Simulation summary

MgZn3Se3Te [P3m1], +1% biaxial strain in the (11-20) plane, other dimensions held; MS1; calculated direct band gap 0.830 eV
Sc2Se [P4/nmm]; DFT-HSE06; formation energy from the elements -1.2 eV per atom
Xe (xenon) [P6_3/mmc, hexagonal]; DFT (LDA) (remark: without LO-TO splitting); top zone-centre optical mode 52 1/cm
SnCsSb [P3m1, trigonal]; TM; atomic volume 40 Å³ per atom
In2Na2Se3Te [C2, monoclinic]; DFT-PBEsol; aggregate shear-wave velocity VS 1.221 km s⁻¹; Debye temperature derived from elastic moduli 129.7 K
Y2AgAl7 [P-4m2]; DFT-r2SCAN; electron-phonon resistivity at 300 K 44 μΩ-cm
chalcopyrite cadmium tin diarsenide [I-42d, tetragonal], +3% uniaxial strain along [110]; HISS; calculated energy band gap 0.5 eV [experiment: unstrained CdSnAs2 (chalcopyrite, I-42d): band gap = 0.26 eV]
BiSbGeO5 [Cm, monoclinic], +2.4% uniaxial strain along [001], other dimensions held; AM05; calculated energy band gap 2.3 eV
Zn5S3SeTe [Imm2, orthorhombic]; Stillinger-Weber (force field); lowest zone-center optical phonon frequency (negative if imaginary) 54.08 1/cm
Ti2ZnSn [I-4m2]; DFT-HSE06 (remark: without LO-TO splitting); top zone-centre optical mode 281 1/cm
NiCoAl [Cmcm]; DFT-r2SCAN; calculated energy band gap 0.0 eV
Ga4PAs2Sb [R3m, rhombohedral]; DFT (LDA); atomic volume 23 Å³ per atom